Relaxed structures from a DFT study of interstitial O near the interface of SiO2 on the polar faces of 4H-SiC

They can include metastable forms and reference structures, such as a clean host or a free molecule. Learned potentials proposed many of the starting structures, and made any amorphous part.

A periodic cell (C91H8O64Si120, charge +1, net moment 1 μB), relaxed in HSE06:
283
Lattice="11.0972 0 0 -0.4268 11.089 0 -0.8096 0.6209 25.9901" pbc="T T T"
C 4.054 4.648 0.5
C 3.164 7.641 0.625
C 7.962 1.063 0.73
C 4.929 1.648 0.652
C 0.964 5.313 0.719
C 6.153 6.879 0.703
C 8.272 9.046 0.709
C 10.848 0.127 0.777
C 1.882 2.397 0.764
C 10.009 3.067 0.797
C 7.027 3.905 0.779
C 9.184 6.081 0.799
C 0.181 8.307 0.806
C 5.3 9.834 0.785
C 2.315 10.578 0.764
Si 3.623 2.915 1.232
Si 2.749 5.871 1.167
Si 5.729 5.146 1.289
Si 7.848 7.341 1.349
Si 4.871 8.103 1.329
Si 1.894 8.838 1.343
Si 7.029 10.344 1.27
Si 1.456 0.678 1.385
Si 6.59 2.192 1.351
Si 0.6 3.594 1.388
Si 8.732 4.335 1.39
Si -0.229 6.606 1.437
Si 9.977 9.517 1.382
Si 4.029 11.061 1.364
Si 9.63 1.381 1.502
C 2.748 5.859 3.12
C 6.593 2.167 3.235
C 3.619 2.915 3.16
C 5.724 5.128 3.191
C 7.875 7.335 3.23
C 4.875 8.089 3.213
C 1.904 8.823 3.231
C 7.033 10.33 3.189
C 4.033 11.053 3.242
C 1.468 0.685 3.263
C 9.601 1.404 3.335
C 0.617 3.625 3.264
C 8.733 4.375 3.26
C -0.223 6.588 3.287
C 9.999 9.538 3.261
Si 5.306 3.406 3.837
Si 2.339 4.144 3.816
Si 7.433 5.613 3.848
Si 4.445 6.36 3.817
Si 1.497 7.092 3.847
Si 6.587 8.591 3.829
Si 6.167 0.447 3.859
Si 3.183 1.197 3.855
Si 0.209 1.913 3.92
Si 8.295 2.651 3.886
Si 10.442 4.862 3.887
Si 9.578 7.823 3.886
Si 3.604 9.326 3.863
Si 0.617 10.045 3.879
Si 8.722 10.768 3.898
C 5.313 3.399 5.735
C 2.344 4.144 5.726
C 7.441 5.615 5.737
C 4.452 6.363 5.719
C 1.494 7.093 5.739
C 6.588 8.584 5.727
C 6.169 0.434 5.75
C 3.185 1.191 5.757
C 0.202 1.914 5.792
C 8.297 2.65 5.763
C 10.444 4.868 5.762
C 9.584 7.825 5.765
C 3.607 9.323 5.756
C 0.622 10.048 5.771
C 8.722 10.771 5.776
Si 5.73 5.13 6.349
Si 1.485 0.685 6.401
Si 9.58 1.412 6.379
Si 6.587 2.155 6.369
Si 3.614 2.911 6.38
Si 0.642 3.646 6.373
Si 8.73 4.379 6.362
Si 2.763 5.862 6.374
Si -0.214 6.596 6.363
Si 7.864 7.346 6.354
Si 4.885 8.085 6.365
Si 1.909 8.816 6.385
Si 10.012 9.549 6.394
Si 7.014 10.294 6.393
Si 4.038 11.043 6.39
C 9.578 1.411 8.249
C 6.583 2.149 8.248
C 0.647 3.649 8.248
C 8.734 4.38 8.235
C 5.726 5.138 8.228
C -0.21 6.604 8.235
C 7.86 7.358 8.226
C 1.483 0.691 8.289
C 3.615 2.911 8.275
C 2.758 5.865 8.268
C 4.885 8.086 8.258
C 1.908 8.818 8.274
C 10.012 9.558 8.275
C 7.011 10.3 8.282
C 4.036 11.043 8.288
Si 10.043 3.125 8.84
Si 6.995 3.882 8.818
Si 9.164 6.139 8.81
Si 7.877 0.937 8.909
Si 4.887 1.678 8.933
Si 1.914 2.422 8.919
Si 4.037 4.634 8.906
Si 1.055 5.366 8.903
Si 6.165 6.854 8.882
Si 3.19 7.585 8.912
Si 0.201 8.322 8.896
Si 8.3 9.068 8.9
Si 5.309 9.8 8.927
Si 2.335 10.538 8.921
Si -0.659 11.287 8.906
C 10.054 3.114 10.697
C 6.989 3.881 10.66
C 9.158 6.151 10.65
C 7.881 0.945 10.811
C 1.913 2.435 10.818
C 4.042 4.646 10.804
C 1.048 5.362 10.807
C 6.165 6.857 10.773
C 3.19 7.583 10.813
C 0.195 8.317 10.78
C 8.299 9.073 10.79
C 5.305 9.797 10.834
C 2.331 10.536 10.814
C -0.661 11.3 10.792
C 4.887 1.691 10.854
Si 8.733 4.388 11.074
Si 1.479 0.703 11.409
Si 6.62 2.206 11.428
Si 5.776 5.121 11.377
Si -0.267 6.583 11.38
Si 7.878 7.33 11.38
Si 1.895 8.803 11.43
Si 10.019 9.57 11.396
Si 7.018 10.305 11.441
Si 9.587 1.449 11.451
Si 3.603 2.95 11.484
Si 0.6 3.643 11.453
Si 2.755 5.866 11.452
Si 4.888 8.067 11.477
Si 4.029 11.041 11.472
C 8.756 4.377 12.793
C 1.499 0.707 13.26
C 6.684 2.265 13.336
C 5.84 5.091 13.251
C -0.317 6.538 13.266
C 7.893 7.305 13.269
C 1.837 8.739 13.298
C 10.038 9.586 13.262
C 7.015 10.307 13.323
C 9.585 1.472 13.419
C 3.583 3.039 13.422
C 0.56 3.64 13.398
C 2.764 5.881 13.353
C 4.913 7.989 13.412
C 4.104 11.306 13.359
Si 10.194 4.817 13.831
Si 7.65 5.468 13.78
Si 9.59 7.841 13.831
Si 6.27 0.573 13.945
Si 3.148 1.325 13.946
Si 8.383 2.932 13.854
Si 5.373 3.441 13.94
Si 4.558 6.243 13.93
Si 1.354 7.033 13.905
Si 0.656 10.066 13.89
Si 8.736 10.79 13.928
Si 0.221 1.884 13.998
Si 2.232 4.233 14.033
Si 6.641 8.55 13.968
Si 3.445 8.826 14.209
O 3.848 10.354 14.399
C 8.729 4.44 15.115
H 1.17 7.022 15.355
O 9.539 7.953 15.458
O 0.768 10.242 15.521
O 6.183 0.573 15.55
O 2.927 1.222 15.571
O 5.543 3.589 15.569
O 1.967 4.448 15.65
O 4.748 6.068 15.557
O 6.99 8.572 15.588
O 8.747 10.516 15.553
O 0.396 1.641 15.652
O 3.146 8.38 15.724
Si 8.49 9.008 16.121
Si 1.567 0.589 16.213
H 8.712 4.473 16.2
Si 5.154 4.829 16.532
Si 6.216 0.737 17.141
H 10.396 1.736 17.105
Si 2.347 4.946 17.151
Si 2.959 8.014 17.284
O 7.463 1.722 17.393
O 3.852 4.418 17.395
O 2.309 6.541 17.356
O 4.886 1.463 17.732
O 6.226 5.222 17.665
O 8.765 8.942 17.682
O 5.948 10.338 17.786
O 1.294 11.467 17.802
O 4.442 8.084 17.904
O 10.04 1.529 17.977
O 1.982 8.998 18.107
O 1.451 4.29 18.317
Si 8.629 2.141 18.416
O 8.726 3.768 18.489
Si 5.539 9.011 18.633
O 8.965 6.474 18.721
Si 8.393 7.981 18.924
Si 1.477 10.294 18.94
O 6.78 8.038 18.98
Si 4.578 2.163 19.167
Si 5.879 4.994 19.272
O 3.014 2.488 19.395
O 5.479 3.447 19.458
Si 8.714 5.054 19.476
Si 1.865 3.559 19.712
O 0.058 10.082 19.669
O 8.2 1.469 19.819
H 4.833 5.893 19.752
O 4.919 9.499 20.028
O 7.238 5.2 20.125
O 2.552 10.604 20.133
O 9.034 8.621 20.246
O 5.043 1.082 20.26
O 0.527 2.872 20.305
O 9.818 4.807 20.623
Si 4.09 10.711 20.669
Si 10.082 9.707 20.815
O 2.39 4.61 20.863
Si 8.666 1.161 21.322
Si -0.525 3.562 21.338
O 9.243 10.978 21.356
O 9.498 2.468 21.809
O 1.059 6.688 21.751
O -0.233 9.009 22.051
O 7.334 0.919 22.226
Si 1.641 5.23 22.165
O 4.504 10.656 22.236
O 0.394 4.224 22.519
Si 0.205 7.635 22.744
Si 5.605 11.515 23.071
O 9.978 6.799 23.21
O 2.538 5.49 23.492
O 5.206 1.561 23.84
O 1.154 7.926 24.032
O 8.824 4.479 24.127
O 4.139 3.712 24.242
O 5.074 6.011 24.317
O 3.936 8.206 24.279
O 6.683 8.256 24.299
O 2.377 10.136 24.345
O 6.149 10.657 24.318
O -0.006 11.258 24.349
O 2.613 1.608 24.382
O 9.764 2.051 24.354
O 8.703 10.397 24.357
Si 9.593 5.891 24.475
Si 3.68 5.185 24.597
Si 4.074 2.215 24.753
Si 5.316 7.532 24.822
Si 2.438 8.58 24.76
Si 7.311 9.688 24.843
Si 1.494 11.341 24.909
Si 9.63 11.643 24.903
Si 8.792 3.139 25.062
O -0.1 5.687 25.306
O 7.441 2.161 25.35
O 8.565 6.785 25.368
H 0.989 3.026 25.66
H 6.248 4.512 25.675
H -0.649 8.883 25.702
H 4.461 10.466 25.683

A periodic cell (C182H16O127Si240), relaxed in HSE06:
565
Lattice="10.6704 11.089 0 -11.524 11.089 0 -0.8096 0.6209 25.9901" pbc="T T T"
C 4.057 4.633 0.511
C 3.63 15.724 0.513
C 3.165 7.625 0.637
C 2.738 18.715 0.637
C 0.968 5.301 0.735
C -4.944 6.864 0.713
C 6.152 6.863 0.715
C -2.824 9.032 0.715
C 8.27 9.031 0.717
C -3.562 12.137 0.744
C 7.535 12.136 0.745
C -6.591 12.721 0.658
C 4.506 12.724 0.663
C 0.541 16.39 0.734
C 1.885 2.381 0.774
C -1.085 3.053 0.807
C -1.913 6.07 0.814
C 0.182 8.291 0.817
C -5.794 9.818 0.792
C 5.302 9.818 0.797
C -8.782 10.562 0.773
C 2.316 10.562 0.774
C -0.674 11.204 0.782
C 10.422 11.201 0.786
C 1.458 13.471 0.775
C -1.512 14.142 0.803
C -4.494 14.98 0.791
C 6.604 14.98 0.789
C -2.342 17.157 0.817
C -0.248 19.379 0.817
Si 2.75 5.852 1.18
Si -7.898 13.986 1.243
Si 3.199 13.988 1.245
Si 2.322 16.942 1.18
Si -6.224 8.088 1.34
Si 4.873 8.087 1.344
Si -4.065 10.328 1.281
Si 7.031 10.327 1.285
Si -5.791 16.218 1.303
Si 5.307 16.22 1.301
Si 0.606 3.58 1.398
Si -2.362 4.322 1.4
Si -0.227 6.586 1.446
Si -3.245 7.323 1.357
Si 1.894 8.82 1.355
Si -1.116 9.501 1.389
Si -7.065 11.044 1.372
Si 4.032 11.045 1.376
Si -10.067 11.751 1.395
Si 1.031 11.752 1.395
Si -4.929 13.265 1.363
Si 6.168 13.266 1.363
Si 0.178 14.669 1.398
Si -2.789 15.41 1.402
Si -0.655 17.674 1.447
Si -3.674 18.41 1.36
Si 1.465 19.909 1.354
Si -1.546 20.589 1.391
Si -1.893 12.456 1.511
Si 9.204 12.455 1.513
C 2.75 5.844 3.131
C 2.322 16.934 3.13
C -3.222 7.322 3.238
C -6.222 8.075 3.221
C 4.875 8.074 3.226
C 1.905 8.807 3.241
C -4.064 10.316 3.197
C 7.031 10.314 3.201
C -7.064 11.038 3.249
C -4.931 13.242 3.246
C 6.166 13.242 3.246
C -7.904 13.988 3.169
C 3.192 13.989 3.17
C -5.799 16.202 3.203
C 5.299 16.203 3.2
C -3.651 18.409 3.242
C 1.476 19.896 3.239
C 0.619 3.61 3.273
C -2.363 4.36 3.27
C -0.222 6.574 3.297
C -1.098 9.524 3.268
C 4.033 11.038 3.252
C -10.057 11.758 3.271
C 1.042 11.759 3.272
C -1.923 12.479 3.343
C 9.173 12.478 3.344
C 0.191 14.699 3.273
C -2.79 15.448 3.272
C -0.651 17.662 3.298
C -1.528 20.611 3.27
Si 2.341 4.127 3.826
Si 4.446 6.343 3.829
Si -4.507 8.575 3.837
Si 6.589 8.573 3.842
Si -6.216 14.478 3.849
Si 4.881 14.479 3.847
Si 1.913 15.218 3.826
Si 4.019 17.433 3.825
Si 0.209 1.897 3.928
Si -0.653 4.846 3.896
Si -3.661 5.598 3.856
Si 1.497 7.074 3.856
Si -1.516 7.807 3.892
Si -7.493 9.309 3.869
Si 3.606 9.309 3.874
Si 0.618 10.028 3.888
Si -2.372 10.753 3.905
Si 8.722 10.752 3.907
Si -5.354 11.52 3.866
Si 5.742 11.52 3.87
Si -8.341 12.27 3.862
Si 2.758 12.27 3.865
Si -0.217 12.986 3.929
Si -3.227 13.724 3.897
Si 7.87 13.725 3.895
Si -1.081 15.935 3.898
Si -4.089 16.685 3.86
Si 1.068 18.163 3.855
Si -1.946 18.894 3.895
Si 0.189 21.116 3.887
C 2.343 4.127 5.735
C -3.656 5.601 5.744
C 4.452 6.345 5.732
C 1.495 7.076 5.75
C -4.509 8.57 5.733
C 6.587 8.568 5.741
C -6.212 14.472 5.747
C 4.885 14.475 5.744
C 1.916 15.219 5.735
C 4.024 17.438 5.726
C 1.064 18.166 5.748
C 0.199 1.899 5.798
C -0.654 4.853 5.771
C -1.512 7.811 5.771
C -7.493 9.308 5.76
C 3.608 9.308 5.767
C 0.623 10.033 5.78
C -2.373 10.757 5.782
C 8.72 10.756 5.785
C -5.355 11.508 5.756
C 5.741 11.509 5.76
C -8.342 12.264 5.762
C 2.758 12.266 5.766
C -0.224 12.989 5.801
C -3.227 13.723 5.775
C 7.869 13.725 5.772
C -1.082 15.941 5.774
C -4.084 16.687 5.75
C -1.943 18.898 5.775
C 0.191 21.121 5.778
Si 0.64 3.631 6.38
Si -2.369 4.365 6.368
Si 2.763 5.845 6.384
Si -0.214 6.582 6.369
Si -3.233 7.333 6.358
Si -6.214 8.072 6.367
Si 4.883 8.068 6.376
Si 1.909 8.8 6.394
Si -1.085 9.535 6.4
Si -4.082 10.281 6.395
Si 7.011 10.279 6.402
Si -7.061 11.029 6.39
Si 4.037 11.029 6.399
Si -10.044 11.76 6.404
Si 1.058 11.76 6.409
Si -1.944 12.487 6.388
Si 9.15 12.486 6.386
Si -4.939 13.228 6.378
Si 6.158 13.231 6.377
Si -7.912 13.983 6.388
Si 3.186 13.988 6.387
Si 0.214 14.722 6.382
Si -2.797 15.453 6.375
Si -5.796 16.202 6.363
Si 5.302 16.207 6.354
Si 2.334 16.939 6.38
Si -0.644 17.67 6.372
Si -3.663 18.419 6.366
Si 1.478 19.891 6.389
Si -1.517 20.622 6.402
C -2.364 4.364 8.242
C -5.37 5.124 8.233
C -0.209 6.587 8.242
C -3.234 7.343 8.23
C -5.798 16.202 8.245
C -0.64 17.676 8.247
C -3.665 18.425 8.24
C 0.645 3.63 8.255
C 2.76 5.841 8.28
C -6.211 8.073 8.259
C 4.885 8.065 8.271
C -9.192 8.804 8.277
C 1.911 8.799 8.283
C -1.081 9.542 8.281
C -4.08 10.285 8.284
C 7.009 10.283 8.293
C -7.062 11.025 8.284
C 4.035 11.027 8.298
C -10.047 11.763 8.291
C 1.059 11.763 8.298
C -1.943 12.485 8.257
C 9.148 12.483 8.255
C -4.942 13.217 8.258
C 6.155 13.224 8.256
C -7.91 13.976 8.284
C 3.188 13.986 8.282
C 0.22 14.724 8.258
C -2.792 15.451 8.251
C 2.331 16.942 8.275
C -1.516 20.628 8.284
Si -1.058 3.109 8.843
Si -1.934 6.123 8.812
Si -1.481 14.2 8.848
Si -4.531 14.948 8.834
Si 6.566 14.96 8.822
Si -2.362 17.209 8.826
Si 1.052 5.347 8.906
Si -4.931 6.844 8.879
Si -7.908 7.577 8.911
Si 3.188 7.563 8.92
Si 0.201 8.305 8.9
Si -2.795 9.054 8.9
Si -5.786 9.791 8.918
Si 5.305 9.782 8.933
Si -8.765 10.529 8.913
Si 2.334 10.522 8.927
Si -11.764 11.27 8.907
Si -0.659 11.272 8.909
Si -3.645 12.011 8.913
Si 7.445 12.012 8.914
Si -6.64 12.743 8.937
Si 4.458 12.755 8.936
Si -9.615 13.492 8.922
Si 1.487 13.498 8.923
Si -7.49 15.696 8.917
Si 3.609 15.713 8.908
Si 0.627 16.443 8.909
Si -5.362 17.92 8.893
Si -0.23 19.395 8.9
Si -3.231 20.138 8.906
C -1.048 3.095 10.701
C -1.934 6.132 10.654
C -1.466 14.188 10.707
C -4.537 14.932 10.682
C 6.561 14.962 10.666
C -2.364 17.215 10.672
C 1.048 5.338 10.812
C -4.926 6.85 10.771
C -7.903 7.586 10.813
C 3.19 7.551 10.825
C 0.198 8.297 10.786
C -2.79 9.056 10.792
C -5.782 9.794 10.82
C 5.299 9.774 10.844
C -8.768 10.533 10.799
C 2.331 10.515 10.822
C -11.769 11.278 10.796
C -0.657 11.283 10.798
C -3.637 12.014 10.819
C 7.445 12.019 10.821
C -9.617 13.499 10.825
C 1.489 13.51 10.826
C -7.485 15.691 10.823
C 3.616 15.729 10.807
C 0.626 16.441 10.817
C -5.362 17.912 10.789
C -0.235 19.391 10.789
C -3.236 20.138 10.799
C -6.64 12.739 10.863
C 4.458 12.769 10.86
Si -2.361 4.368 11.075
Si -2.79 15.446 11.089
Si -1.515 1.429 11.449
Si -5.32 5.118 11.374
Si -0.261 6.562 11.379
Si -3.209 7.312 11.374
Si -9.202 8.811 11.413
Si 1.901 8.776 11.432
Si -1.07 9.551 11.395
Si -4.069 10.285 11.435
Si 7.011 10.285 11.443
Si -10.055 11.767 11.404
Si 1.057 11.774 11.41
Si -1.93 12.519 11.45
Si -4.912 13.248 11.445
Si 6.189 13.287 11.429
Si -5.751 16.169 11.388
Si 2.337 16.956 11.446
Si -0.687 17.657 11.395
Si -3.649 18.39 11.39
Si -1.516 20.635 11.393
Si 0.599 3.619 11.45
Si 2.759 5.826 11.455
Si 4.888 8.038 11.481
Si -6.193 8.074 11.456
Si -7.072 11.002 11.476
Si 4.028 11.026 11.47
Si -7.922 13.983 11.496
Si 3.177 14.031 11.483
Si 0.18 14.718 11.455
C -2.344 4.365 12.795
C -2.783 15.428 12.811
C -5.269 5.127 13.251
C -0.309 6.516 13.269
C -3.186 7.287 13.266
C 1.843 8.705 13.307
C -9.224 8.815 13.284
C -1.051 9.57 13.265
C -4.062 10.281 13.323
C 6.997 10.293 13.329
C -10.053 11.767 13.26
C 1.075 11.782 13.265
C 6.243 13.366 13.342
C -5.696 16.119 13.268
C 2.35 16.998 13.348
C -0.719 17.629 13.294
C -3.64 18.362 13.284
C -1.517 20.649 13.261
C -1.523 1.456 13.425
C 0.556 3.616 13.4
C 2.771 5.814 13.361
C 4.91 7.948 13.421
C -6.173 8.075 13.396
C -7.072 10.98 13.4
C 4.097 11.301 13.355
C -1.933 12.544 13.423
C -4.889 13.243 13.372
C 3.15 14.135 13.43
C 0.139 14.724 13.408
C -7.938 13.989 13.454
Si -0.902 4.798 13.828
Si -3.446 5.46 13.773
Si -1.491 7.823 13.829
Si -1.331 15.885 13.84
Si -3.887 16.518 13.791
Si -1.942 18.905 13.841
Si -2.72 2.921 13.853
Si 4.556 6.197 13.931
Si -6.542 6.327 13.912
Si 1.367 6.987 13.904
Si 0.665 10.045 13.888
Si -10.488 10.052 13.879
Si -2.351 10.776 13.925
Si 8.718 10.775 13.925
Si 5.83 11.664 13.935
Si 2.722 12.413 13.943
Si -3.162 13.967 13.867
Si 4.935 14.562 13.938
Si 0.984 18.19 13.888
Si 0.217 1.867 13.99
Si 2.241 4.154 14.039
Si -4.424 8.534 13.95
Si 6.632 8.526 13.971
Si -7.543 9.224 14.026
Si -5.344 11.506 13.967
Si -8.365 12.224 13.957
Si -0.2 12.964 13.994
Si -6.165 14.458 13.954
Si 1.809 15.349 14.026
Si 3.45 8.804 14.21
O 3.858 10.332 14.387
C -2.368 4.429 15.115
C -2.803 15.492 15.128
H 0.824 18.261 15.336
H 1.191 6.978 15.356
O -6.307 6.18 15.54
O -1.542 7.94 15.459
O -10.435 10.211 15.524
O 0.773 10.226 15.523
O 5.739 11.684 15.542
O -1.999 19.031 15.47
O 0.422 1.65 15.65
O 4.741 6.034 15.565
O -4.091 8.559 15.58
O 6.976 8.557 15.595
O -7.772 8.943 15.642
O -2.342 10.506 15.555
O 8.726 10.509 15.553
O -5.452 11.511 15.586
O -8.576 12.108 15.587
O 2.506 12.297 15.571
O -5.996 14.632 15.587
O 5.095 14.748 15.57
O 1.55 15.608 15.644
O 1.983 4.399 15.66
O 3.156 8.372 15.735
O -0.028 12.72 15.654
Si -2.594 8.994 16.115
Si -3.049 20.09 16.12
H -2.385 4.465 16.2
Si -10 11.626 16.217
Si 1.143 11.666 16.204
H -2.82 15.529 16.213
Si -6.374 15.885 16.534
Si 4.756 16.021 16.507
H -0.694 1.756 17.111
Si -8.02 8.249 17.101
Si 5.778 11.836 17.128
H -1.141 12.817 17.073
Si 1.966 16.237 17.084
O 2.006 17.85 17.082
Si 2.352 4.923 17.152
Si -5.302 11.821 17.151
Si 2.953 8.003 17.287
O -4.066 12.84 17.33
O 2.324 6.52 17.36
O 7.017 12.825 17.395
O -7.67 15.482 17.415
O 3.447 15.671 17.384
O -4.828 5.282 17.645
O -2.328 8.924 17.68
O -6.631 12.545 17.75
O 4.446 12.545 17.732
O -5.304 16.291 17.667
O -2.777 20.037 17.685
O -6.561 8.176 17.777
O 5.952 10.344 17.758
O -9.872 11.488 17.819
O 1.29 11.454 17.797
O 4.424 8.101 17.936
O -5.041 10.392 17.883
O -1.073 1.518 17.966
O -1.497 12.642 17.954
O 1.959 8.977 18.109
O -9.011 9.1 18.056
O 1.451 4.279 18.324
O 1.077 15.689 18.318
Si -2.913 13.24 18.389
Si 8.193 13.223 18.413
O -2.367 3.758 18.498
O -2.824 14.864 18.51
Si -5.516 9.038 18.639
Si 5.53 9.041 18.632
O -2.124 6.46 18.717
O -2.592 17.57 18.718
Si -2.692 7.967 18.925
Si -9.611 10.316 18.939
Si 1.464 10.283 18.931
Si -3.151 19.08 18.926
O -4.304 8.042 19.018
O -4.764 19.15 18.996
Si 4.112 13.307 19.126
Si -5.207 5.029 19.24
Si -6.947 13.244 19.181
O 2.552 13.702 19.257
Si -5.672 16.081 19.27
O -8.511 13.566 19.408
O 5.047 14.571 19.395
Si -2.38 5.046 19.48
O -6.051 14.53 19.479
Si -2.846 16.158 19.486
Si 1.452 14.807 19.639
Si 1.863 3.551 19.719
H -6.245 5.933 19.729
O 0.05 10.075 19.668
H -6.728 16.975 19.733
O -0.348 21.108 19.665
O -3.341 12.547 19.787
O 7.767 12.543 19.815
O -6.228 9.474 20.008
O 4.932 9.591 20.012
O -3.858 5.2 20.121
O 2.532 10.603 20.127
O -4.322 16.31 20.132
O -8.561 10.635 20.155
O 0.096 14.106 20.177
O 0.523 2.863 20.309
O -2.042 8.589 20.251
O -6.475 12.161 20.269
O 4.505 12.263 20.285
O -2.5 19.706 20.25
O -1.279 4.801 20.63
O -1.756 15.934 20.649
Si -7.012 10.703 20.675
Si 4.063 10.767 20.667
Si -1.013 9.691 20.82
Si -1.435 20.778 20.815
O 2.386 4.601 20.87
O 2.008 15.746 20.868
Si -0.527 3.554 21.344
O -1.871 10.96 21.334
O 9.263 10.978 21.337
Si -2.853 12.249 21.29
Si 8.242 12.238 21.317
Si -0.944 14.685 21.288
O -1.973 13.539 21.74
O -1.606 2.461 21.804
O 1.055 6.677 21.761
O 0.63 17.78 21.763
O -0.23 9.001 22.06
O -0.674 20.086 22.065
Si 1.641 5.221 22.177
O -6.565 10.64 22.231
O 4.49 10.689 22.228
O -4.179 12.028 22.214
O 6.908 11.993 22.218
Si 1.231 16.329 22.172
O 0.394 4.211 22.524
O -0.012 15.302 22.481
Si 0.203 7.624 22.759
Si -0.23 18.715 22.764
Si -5.474 11.517 23.068
Si 5.606 11.516 23.077
O -1.119 6.788 23.222
O -1.547 17.872 23.224
O 2.54 5.477 23.499
O 2.11 16.577 23.508
O -6.317 12.643 23.832
O 4.796 12.655 23.854
O 1.156 7.913 24.041
O 0.722 19.008 24.047
O -2.267 4.465 24.134
O -2.694 15.55 24.129
O -7.391 14.786 24.246
O 3.698 14.79 24.247
O -6.025 5.999 24.326
O -7.166 8.189 24.288
O 3.935 8.19 24.288
O -4.424 8.252 24.304
O 6.146 10.639 24.31
O -4.926 10.66 24.31
O -1.772 13.121 24.342
O -6.453 17.086 24.325
O -4.846 19.333 24.308
O -1.328 2.039 24.358
O -8.722 10.12 24.352
O 2.374 10.118 24.354
O -2.383 10.376 24.363
O -11.104 11.245 24.358
O -0.002 11.255 24.355
O -8.904 12.676 24.387
O 2.199 12.675 24.388
O -2.826 21.479 24.362
Si -1.503 5.879 24.493
Si -1.932 16.963 24.495
Si -7.844 16.259 24.613
Si 3.252 16.263 24.616
Si -5.783 7.519 24.837
Si 5.315 7.517 24.839
Si -8.661 8.566 24.778
Si 2.439 8.564 24.778
Si -7.446 13.288 24.762
Si 3.652 13.294 24.769
Si -3.781 9.676 24.853
Si 7.307 9.676 24.854
Si -9.603 11.325 24.923
Si 1.497 11.326 24.924
Si -1.466 11.631 24.911
Si 9.629 11.631 24.916
Si -2.299 3.125 25.076
Si -2.731 14.212 25.071
O -0.097 5.668 25.314
O -0.525 16.753 25.314
O -2.537 6.77 25.373
O -4.084 13.239 25.359
O 7.024 13.231 25.36
O -2.966 17.853 25.376
H 0.991 3.01 25.671
H -0.647 8.868 25.713
H -6.634 10.451 25.69
H 4.462 10.45 25.695
H 0.566 14.1 25.671
H -5.273 15.588 25.687
H 5.824 15.587 25.686
H -1.078 19.956 25.713
